Calculated properties

* InBP<sub>2</sub>(11-20) surface (P3m1, no. 156), d<sub>slab</sub> = 3.6 Å: PBE computed direct band gap 0.869 eV
* Mg<sub>2</sub>SnGeO<sub>6</sub> (R3, no. 146): PBE+D3(BJ) computed VBM–CBM gap 2.21 eV
* HfSe2, Bi substituting for Hf in a sheet, 1 in 12: PBEsol (remark: doubtful: the k-mesh, or the interpolation on it, may be too coarse) work function φ 5.71 eV
* Au(001) surface (I4/mmm, no. 139), d<sub>slab</sub> = 7.2 Å: LDA work function φ 5.29 eV; vs measured: Au (fcc, Fm-3m): work function = 5.47 eV (single crystal, (001) face)
* ordered Mg<sub>0.5</sub>Cd<sub>0.5</sub>Se(11-20) surface (R3m, no. 160), d<sub>slab</sub> = 4.3 Å: PBE+D3(BJ) CBM depth below vacuum 3.44 eV
* elpasolite K<sub>2</sub>NaAlF<sub>6</sub>, Mg-on-Na substitution, on 1 of 4 sublattice sites: r2SCAN a-axis lattice constant 8.084 angstrom, ⟨d⟩ from the doped site to its 6 NNs 2.131 angstrom, lattice volume change on a per-atom basis 0.513 %
* ordered Sn<sub>0.25</sub>Si<sub>0.25</sub>Ge<sub>0.5</sub>(11-20) surface (P3m1, no. 156), 6.1 Å film with H-terminated surfaces: PBE CBM depth below vacuum 3.13 eV
* ScNbS<sub>4</sub> (P2/m, no. 10), 2D sheet, 2 monolayers: optB88-vdW work function φ 6.21 eV